First-principles data

GeIn2STe3 in R3m; rev-vdW-DF2; density of states within about 0.2 eV of the Fermi level 0.239 states/eV per atom
SrAg2Si2 in I4/mmm, at 4 GPa; DFT (PBE); density of states within about 0.2 eV of the Fermi level 0.284 states/eV per atom
AlCaCuLi in F-43m, constrained to the LiCaAgAl lattice; DFT (PBEsol); density of states within about 0.2 eV of the Fermi level 0.616 states/eV per atom; mean Fermi velocity 4.252 10⁵ m/s
IrMnTi₂ in P4/mmm; DFT (PBE) (remark: doubtful); density of states within about 0.2 eV of the Fermi level 0.212 states/eV per atom; mean Fermi velocity 3.587 10⁵ m/s
CCa₂LaP in P4mm, (001) biaxial strain, ε = -1.5%; rev-vdW-DF2; density of states within about 0.2 eV of the Fermi level 0.069 states/eV per atom
Ru2PtNi in P4/mmm; DFT (PBEsol); density of states within about 0.2 eV of the Fermi level 1.648 states/eV per atom; mean Fermi velocity 3.004 10⁵ m/s; shear modulus (Hill average) 140.4 GPa; Young's modulus (Hill average) 364.4 GPa; elastic constant C11 459.2 GPa; elastic constant C12 203.1 GPa
Au2CuSn in P21/m; r2SCAN+D3(BJ); density of states within about 0.2 eV of the Fermi level 0.269 states/eV per atom
ZrTi2Zn2Sn2 in Fmmm, -3% biaxial strain in the (010) plane; DFT (r2SCAN) (remark: doubtful: the average over energy may be far from the value at the Fermi level itself, and can even change the other way); density of states within about 0.2 eV of the Fermi level 0.627 states/eV per atom